Calculated properties

InGaZnO4 with an amorphous structure, In atom (neighbours O at 2.03, 2.13, 2.15, 2.15 and 2.17 Å; nearest metal Ga at 2.93 Å; 2.33 Å from the defect) at an O vacancy (charge +1; the missing O was bonded to 3 In and 1 Ga; nearest metals In at 2.1 Å, In at 2.2 Å, In at 2.3 Å, Ga at 2.3 Å and Ga at 3.3 Å) by LAK on r2SCAN geometries (remark: not checked against measurements; a learned potential made the glass; it may ionize in a larger cell; the isotropic part lacks core polarization; this form is never the stable one in HSE06) → isotropic ¹¹⁵In HFCC 200 MHz, smallest-magnitude principal value of the ¹¹⁵In hyperfine tensor 192 MHz, A_mid(¹¹⁵In) (hyperfine principal value of intermediate magnitude) 193 MHz, largest-magnitude principal value of the ¹¹⁵In hyperfine tensor 214 MHz